Simulation summary

CsBaScBr6 (space group P21) by HSE06 -> calculated VBM–CBM gap 4.66 eV
lithium aluminum boride LiAl<sub>2</sub>B<sub>4</sub> (space group Immm) by r²SCAN -> intrinsic resistivity at 300 K 3.8 micro-ohm cm
Hg<sub>3</sub>(SO<sub>4</sub>)S<sub>2</sub> (space group R3m) by rev-vdW-DF2 -> calculated direct band gap 2.27 eV
actinium oxychloride (space group P4/nmm) by r2SCAN+rVV10 -> net magnetic moment μ 0.00 Bohr magnetons per atom
PbGeO3 (space group Pm-3m) by Boltzmann equation in r2SCAN -> κ<sub>l</sub>,avg at room temperature (r²SCAN) 3.97 W m⁻¹ K⁻¹
yttrium iridium selenide Y<sub>7</sub>Ir<sub>2</sub>Se<sub>2</sub> (space group Imm2) by r2SCAN+rVV10, for the best-conducting or the mean polarisation -> energy of the lowest-lying plasmon mode for the most conducting or the mean polarization 14.90 eV
Ca2Pd2In (space group C2/c) by r²SCAN -> volume per atom 22.9 Å³ per atom
calcium copper phosphide CaCu<sub>4</sub>P<sub>2</sub> (space group P4<sub>2</sub>/mnm) by PBEsol -> PBEsol orientation-averaged coefficient of linear thermal expansion α at room temperature in the full quasiharmonic approximation 17.0 ppm/°C, proportion of the expansion from γ > 0 modes offset by γ < 0 modes at room temperature in PBEsol 0.0 %